Computed values

cubic Zn$_4$OS$_3$ [P$\bar{4}$3m]
functional: DFT (r2SCAN)
bulk modulus K: 91 GPa

Pd4Cu5 [I4/mmm]
functional: DFT (r2SCAN)
bulk modulus K: 172 GPa

rhombohedral Y$_9$Ga$_5$S$_{21}$ [R3]
functional: DFT (r2SCAN)
bulk modulus K: 62 GPa

Y3GeS2 [Immm]
functional: DFT (r2SCAN)
bulk modulus K: 85 GPa

trigonal TaAlGe [P3$_2$12]
functional: DFT (r2SCAN)
bulk modulus K: 156 GPa

Sr3LaMn2O8 [Amm2]
functional: DFT (r2SCAN)
bulk modulus K: 144 GPa

Zr3NiGe2 [Pnma]
functional: DFT (r2SCAN)
bulk modulus K: 136 GPa

monoclinic Ca$_2$Pt$_2$Si [C2/c]
functional: DFT (r2SCAN)
bulk modulus K: 89 GPa

rhombohedral Ca$_3$Bi$_2$Te$_6$ [R$\bar{3}$m]
functional: DFT (r2SCAN)
bulk modulus K: 25 GPa

monoclinic CdC$_5$N$_4$H$_5$Cl$_3$ [P2$_1$/c]
functional: r2SCAN+rVV10
bulk modulus K: 24 GPa

Ca2PdIn8 [P4/mmm]
functional: DFT (r2SCAN)
bulk modulus K: 51 GPa

monoclinic LaY$_7$O$_{12}$ [C2/c]
functional: r2SCAN+rVV10
bulk modulus K: 149 GPa

Zr8Pd3In [P4/mmm]
functional: DFT (r2SCAN)
bulk modulus K: 120 GPa

BaCaCl4 [P2/c]
functional: r2SCAN+rVV10
bulk modulus K: 30 GPa

orthorhombic WRu$_3$In$_2$ [Cmmm]
functional: DFT (r2SCAN)
bulk modulus K: 216 GPa

hexagonal Mn$_3$Ga$_9$Si [P6$_3$/mmc], NSP calculation
functional: DFT (r2SCAN)
bulk modulus K: 118 GPa

orthorhombic LaRhH [Cmcm]
functional: DFT (r2SCAN)
bulk modulus K: 97 GPa

monoclinic BiSc$_3$Te$_2$ [C2/m]
functional: r2SCAN+rVV10
bulk modulus K: 68 GPa

rhombohedral SmOF
functional: DFT (r2SCAN)
bulk modulus K: 141 GPa

cubic Co$_7$Ir [Fm$\bar{3}$m]
functional: DFT (r2SCAN)
bulk modulus K: 211 GPa

orthorhombic Sr$_2$Pd$_4$Zn$_5$ [Fmmm]
functional: DFT (r2SCAN)
bulk modulus K: 77 GPa

triclinic Ag$_4$TeS$_5$ [P$\bar{1}$]
functional: r2SCAN+rVV10
bulk modulus K: 29 GPa

orthorhombic Ti$_3$GeO$_8$ [C222]
functional: r2SCAN+rVV10
bulk modulus K: 203 GPa

monoclinic Pt$_3$Ga$_5$Ge [C2/c]
functional: DFT (r2SCAN)
bulk modulus K: 125 GPa

monoclinic Pd$_3$Te$_4$ [C2/m]
functional: r2SCAN+rVV10
bulk modulus K: 85 GPa

tetragonal BaSr$_2$PbF$_8$ [I4/mmm]
functional: DFT (r2SCAN)
bulk modulus K: 71 GPa

orthorhombic Ti$_6$ZnGa [Pmm2]
functional: DFT (r2SCAN)
bulk modulus K: 111 GPa

orthorhombic Mg$_3$WN$_4$ [Pmn2$_1$]
functional: r2SCAN+rVV10
bulk modulus K: 132 GPa

monoclinic Y$_2$O$_2$(O$_2$) [C2/m]
functional: DFT (r2SCAN)
bulk modulus K: 149 GPa

tetragonal Ni$_5$InAl$_4$ [P4/mmm]
functional: DFT (r2SCAN)
bulk modulus K: 166 GPa

cubic MoZn [Fd$\bar{3}$m]
functional: DFT (r2SCAN)
bulk modulus K: 152 GPa

tetragonal Ca$_3$SnTe$_4$ [P4/mmm]
functional: DFT (r2SCAN)
bulk modulus K: 41 GPa